Simulation summary

Formula, Symmetry, Method, Remark, Highest optical phonon frequency at Γ [cm-1]
orthorhombic platinum digermanide (PtGe2), Pnnm, HSE, without LO-TO splitting, 261
rhombohedral CaSn2Br6, R-3m, r²SCAN+rVV10, without LO-TO splitting, 234
RbK2F3, Immm, LDA, without LO-TO splitting, 338
trigonal Mg4SnSiO8, P3m1, r²SCAN, without LO-TO splitting, 909
Sc4SiSe3, I4/mmm, PET-OMAD-S (machine-learned potential), without LO-TO splitting, 367
tetragonal InAl2As3, I-4m2, MACE-MPA-0 (machine-learned potential), without LO-TO splitting, 333
rhombohedral Mg2TiGeSe6, R3, r²SCAN, without LO-TO splitting, 273
trigonal YZr2N3, P-3m1, vdW-DF2, without LO-TO splitting, 440